{"compound": "Hf2CoAl3", "space_group": "P63/mmc", "method": "r²SCAN", "elastic stiffness c13 [GPa]": 67.04, "elastic stiffness c33 [GPa]": 279.3, "elastic stiffness c44 [GPa]": 112.0, "highest spin magnetic moment among all atomic sites [μB]": 1.201, "Poisson's ratio (Voigt–Reuss–Hill average)": 0.193, "longitudinal wave velocity of the polycrystalline aggregate [km s⁻¹]": 5.715}
{"compound": "MoCu3Se4", "space_group": "P-43m, no. 215", "method": "HSE", "elastic stiffness c44 [GPa]": 17.85}
{"compound": "LuRh2Ni", "space_group": "P4/mmm", "system": "on the lattice of LuPt2Ni", "method": "r²SCAN", "density of states within about 0.2 eV of the Fermi energy [states/eV per atom]": 0.979, "mean Fermi velocity ⟨vF⟩ [10⁵ m/s]": 3.424, "spin polarisation near the Fermi level [%]": -15.77, "highest spin magnetic moment among all atomic sites [μB]": 0.715}
{"compound": "Tl3SeO4F", "space_group": "I4/mcm", "method": "HSE", "mass per unit volume [g/cm³]": 7.256, "⟨dNN⟩ [angstrom]": 2.172, "lattice constant a [angstrom]": 7.702, "unit-cell edge length c [angstrom]": 11.96, "avg. 1NN shell distance (Tl site) [angstrom]": 2.987}
{"compound": "Sc2S2Se", "space_group": "Immm", "method": "HSE", "calculated energy band gap [eV]": 2.16}
{"compound": "Ti2Fe3Co2", "space_group": "Cm, no. 8", "method": "r²SCAN", "remark": "doubtful", "magnetization M [Bohr magnetons per atom]": 1.22}
{"compound": "La2ScLuO6", "space_group": "Pm, no. 6", "method": "r²SCAN", "remark": "doubtful", "hole eff. mass (directional harmonic avg.) [m_e]": 2.752}
{"compound": "TaWN2", "space_group": "Imm2, no. 44", "method": "HSE", "density of states within about 0.2 eV of the Fermi energy [states/eV per atom]": 0.288}
{"compound": "MoCr3Al2C2", "space_group": "P3m1", "method": "GGA-PBEsol", "heat of formation [eV/atom]": -0.22}
{"compound": "KAl2TaO6", "space_group": "R-3, no. 148", "method": "GGA-PBEsol", "average volume per atom [Å³ per atom]": 12.0}
{"compound": "Ti2PdNiSi4", "space_group": "Pm, no. 6", "system": "-1.2% uniaxial strain along [010]", "method": "rev-vdW-DF2", "density of states within about 0.2 eV of the Fermi energy [states/eV per atom]": 0.409}
{"compound": "V2Sn3Se10", "space_group": "P-3m1", "system": "at 8 GPa", "method": "LDA", "density of states within about 0.4 eV of the Fermi energy [states/eV per atom]": 0.436, "spin polarisation near the Fermi level [%]": 48.45, "highest spin magnetic moment among all atomic sites [μB]": 1.120}
{"compound": "Co4Ta2Si3Ge", "space_group": "Amm2, no. 38", "method": "PET-OMat-S (machine-learned potential)", "heat of formation [eV/atom]": -0.39}
{"compound": "Ag2CoSiTe4", "space_group": "I-42m, no. 121", "system": "+2.4% biaxial strain in the (001) plane", "method": "PET-OMat-S (machine-learned potential)", "average volume per atom [Å³ per atom]": 30.0}
{"compound": "CoCu2Al4", "space_group": "C2/m", "system": "+2% biaxial strain in the (001) plane", "method": "HSE", "average volume per atom [Å³ per atom]": 13.7}
{"compound": "La2Fe2CoPtB4", "space_group": "C222", "system": "-1.5% uniaxial strain along [001]", "method": "r²SCAN", "average volume per atom [Å³ per atom]": 14.0}